With LAK on r²SCAN geometries, we obtain for InAlP2 (P-4m2) with Zn on 3.12% of the In sites (3.4×10²⁰ cm⁻³) (ordered alloy, periodic array of neutral dopants, at the undoped r2SCAN lattice, no spin-orbit coupling) (remark: the same calculation in HSE06 missed its lab check) an optical effective mass m*_opt (undoped host, rigid bands, same hole concentration) of 0.636 m0 and a bare plasma energy for the same number of holes in the rigid bands of the undoped host of 0.859 eV. Calculations on c-SrTiO3:Nb (Pm-3m) with Nb_Ti on 6.25% of Ti sites, 1.0×10²¹ cm⁻³ (periodic array of neutral dopants, at the undoped r2SCAN lattice, no spin-orbit coupling) with HSE06 on r²SCAN geometries (remark: this method missed its lab check; forms that distort the whole host were lower) yield a Drude effective mass of the dopant-free host with as many conduction electrons, modelled with rigid bands of 0.692 m0 and an unscreened plasma frequency ħω_p (rigid-band model of the undoped host, same electron density) of 1.45 eV. Calculations on heavily silicon-doped AlP (F-43m, 1.5×10²¹ dopant atoms/cm³ on 6.25% of the aluminum sites) (periodic array of neutral dopants, at the undoped r2SCAN lattice, no spin-orbit coupling) with r2SCAN meta-GGA (remark: the same calculation in HSE06 missed its lab check) yield a Drude effective mass of the dopant-free host with as many conduction electrons, modelled with rigid bands of 0.458 m0 and an unscreened plasma frequency ħω_p (rigid-band model of the undoped host, same electron density) of 2.14 eV. With LAK on r²SCAN geometries, we obtain for the P-4m2 phase of Si3Ge with boron substituted for 0.521% of its silicon atoms (1.9×10²⁰ dopants per cm³) (ordered alloy, periodic array of neutral dopants, site beside 4 Si, at the undoped r2SCAN lattice, site symmetry -42m, no spin-orbit coupling) (remark: the same calculation in HSE06 missed its lab check; another form is close in energy, and other methods may prefer it) an optical effective mass m*_opt (undoped host, rigid bands, same hole concentration) of 0.328 m0 and a bare plasma energy for the same number of holes in the rigid bands of the undoped host of 0.890 eV.